{"compound": "a-InGaZnO4 at a low density of 5.24 g/cm³", "system": "In atom (bonded to 5 O at 2.07 to 2.29 Å), quenched structure 5, no defects", "method": "HSE06 on r2SCAN geometries", "remark": "such values missed their lab check, which had only other elements; a learned potential made the glass", "¹¹⁵In quadrupolar coupling constant C_Q [MHz]": -181}